Computed values

Crystal & Symmetry & Theory & Result \\
\hline
Ba3PuSb2O9 & P-3m1 & r2SCAN meta-GGA & absolute local spin moment on Pu including SOC 3.69 μB \\
Fr2PdS2 & Immm & r²SCAN+rVV10 & electron effective mass along b 1.2 m_e; a-axis electron effective mass 1.5 m_e; electron mass parallel to the c-axis 4.0 m_e \\